[PET-OMat-S (machine-learned potential)] Al4SbAs2P (P-42m): volume per atom = 24.4 Å³/atom
[r²SCAN+rVV10] Cd4S3Se (P3m1), P substituting for Se, 25% P (remark: doubtful: the moment doesn't fit the electron count, so bands are partly filled on this k-mesh): net spin magnetic moment per cell = 0.771 μ_B, largest local spin magnetic moment μ_spin = 0.195 μ_B
[DFT-LDA] indium gallium aluminum oxide InGa2AlO6 (R3), neutral In vacancy, 40-atom simulation cell: net spin magnetic moment per cell = 3 μ_B, largest local spin magnetic moment μ_spin = 0.358 μ_B
[HSE06@PBE] Al2AsSb (Pmn21): computed maximum bandgap in the neighbourhood of the Fermi energy = 1.458 eV, computed gap between the highest occupied and lowest unoccupied levels = 1.458 eV
[DFT (PBEsol)] cadmium indium gallium selenide CdInGaSe4 (P222): average distance from Ga to its 4 nearest neighbors = 2.433 Å
[DFT-LDA] CuAu-ordered InGaSb2: volume per atom = 30.7 Å³/atom
[DFT (PBE)] aluminum antimonide AlSb (I-4m2): N(E) within ~0.2 eV of E_F = 0.398 states/eV per atom, ⟨v_F⟩ = 11.39 10⁵ m/s
[PET-OMAD-S (machine-learned potential)] tin germanide SnGe2 (P3m1), neutral Ge-on-Sn antisite (site 2 of 2), in the tin-rich limit, using a cell of 24 atoms: defect formation energy = -0.10 eV